the loss of one H atom from adsorbed H2O to the Mo(110) surface, leaving OH* and H*, at an oxygen precoverage of 15.2 atoms per nm² (1.12 nm² surface supercell) was studied in r2SCAN+rVV10//rev-vdW-DF2 (remark: not checked against measurements; the surface itself rearranges), where its reaction energy at infinite separation of the adsorbed species equals 1.01 eV.

Within transition-state theory on optB88-vdW//r2SCAN+rVV10, the reaction C5H13O3Si* + H* → C5H14O3Si at a full inhibitor layer of trimethoxy(propyl)silane (bound by Si(nPr)(OMe)3 + H* → SiC5H13O2* + CH4O; 1.8 per nm²) on TiN(111) surface with a full O monolayer at bulk-continuation N sites, one in three O present as O-H (1.62 nm² surface unit cell) (remark: r2SCAN+rVV10 missed its lab check on layers' densities and losses; with estimated vibrations) is found to have a log10 of the net rate per site in s⁻¹ at 150 °C, ignoring competing reactions of -21.6, a log10 of the net rate per site in s⁻¹ at 250 °C, ignoring competing reactions of -13.6, a log10 of the net rate per site in s⁻¹ at 350 °C, ignoring competing reactions of -8.2 and a log10 of the net rate per site in s⁻¹ at 450 °C, ignoring competing reactions of -4.4.

Within r2SCAN ΔSCF on r2SCAN+rVV10 geometries, an Al atom (in C4H10Al; bonded to 2 C, and to Si of the surface) of the adsorbed product of the step Si-H* + AlEt3 → Si-AlEt2* + C2H6 on Si(100)-(2×1), with one H on each dimer atom (coverage 0.85 per nm²) (remark: not checked against measurements; the product may have lower forms) is found to have an Al 2p3/2 binding energy shift with respect to Al bound to 3 C in gas-phase triethylaluminum of -1.05 eV, an initial-state part of the Al 2p3/2 shift (relative to Al bonded to 3 C in gaseous AlEt3) of 1.02 eV and a final-state (screening) part of the Al 2p3/2 shift (relative to Al bonded to 3 C in gaseous AlEt3) of -2.07 eV.

Within r2SCAN, antipolar orthorhombic (Pbca) HfO2 with La on 12.5% of the cation sites and compensating vacancies on 3.12% of the O sites (stress-free, one quasi-random Hf28La4O62 cell) (remark: not checked against measurements) is found to have a ΔE vs. Pca2_1 of -0.7 meV per formula unit.

Within HSE06, the point defect C_Se in cristobalite-like germanium(IV) selenide (I-42d) is found to have a r_min(C–Se), charge state q = 0 of 1.82 angstrom, a Δr(C) from the lattice site, q = 0 of 0.60 angstrom, a r_min(C–Se), charge state q = -1 of 1.86 angstrom, a Δr(C) from the lattice site, q = -1 of 1.11 angstrom, a r_min(C–Se), charge state q = -2 of 1.87 angstrom and a Δr(C) from the lattice site, q = -2 of 0.86 angstrom.

Within ωB97M-V//ωB97X-D3(BJ), gaseous GaH(NMe2)⁻ (anion of: (dimethylamido)hydridogallium) is found to have a 2S+1 (ground state) of 1.

the gas-phase dissociative ionization e⁻ + OtBu → tBu + O⁺ + 2 e⁻ (parent molecule: tert-butoxyl radical) was studied in PBE0-D3(BJ)//ωB97X-D3(BJ) (remark: not checked against measurements), where its thermochemical reaction threshold ΔE(0 K) equals 17.68 eV.

Within LAK on r2SCAN geometries, an In atom (bonded to 4 O at 2.02 to 2.10 Å) in a-InGaZnO4 model prepared by cooling at 270 K/ps (melt-quench model no. 6, without defects) (remark: such values missed their lab check, which had only other elements; a learned potential made the glass) is found to have a quadrupole coupling constant C_Q of ¹¹⁵In of 214 MHz.